Computed values

BaSrZn2 intermetallic (R3m) / PBEsol / single-crystal elastic constant C13: 9.69 GPa / single-crystal elastic constant C33: 18.20 GPa / single-crystal elastic constant C44: 4.50 GPa / Poisson's ratio from the Hill-averaged bulk and shear moduli: 0.301 / polycrystalline longitudinal sound velocity: 2.543 km s⁻¹ / polycrystalline transverse sound velocity: 1.356 km s⁻¹